Simulation summary

We ran HSE06 on r2SCAN geometries on an O atom (bonded to 1 In and 2 Ga; 3.82 Å from the defect) at interstitial H (charge -1; as H on metal; nearest metals Ga at 1.9 Å, Ga at 2.0 Å, In at 2.0 Å, Zn at 2.6 Å and In at 3.3 Å) in amorphous oxide with a metal composition of In:Ga:Zn = 2:3:1 (remark: such values missed their lab check; a learned potential made the glass; usually not the lowest form at this charge) and found that its C_Q(¹⁷O) is 4.09 MHz.